Computed values

Compound, Case, Theory, Remark, "ΔEB(In 1s, initial state) with respect to the pristine-film In average [eV]", Defect-induced initial-state shift in the In 1s binding energy of the same atom [eV]
amorphous In-Ga-Zn oxide (In:Ga:Zn = 5:1:6), "In atom (bonded to 5 O; 2.04 Å from the defect) at an O vacancy with one H 2.7 Å away (charge -1; as H on metal; the missing O was bonded to 1 In and 3 Zn; the metals nearest to the vacant site are Zn at 1.6 Å, Zn at 1.8 Å, In at 2.0 Å, Zn at 2.2 Å and Zn at 3.1 Å)", r²SCAN, "not checked against measurements; a learned potential made the glass; it may ionize in a larger cell; metals trap two of the electrons, and in HSE06 such forms are almost never as stable as charge +1; without the cell's charged background, about 0.2 eV higher per unit of positive charge; with the core hole its sign may differ", 0.32, 0.11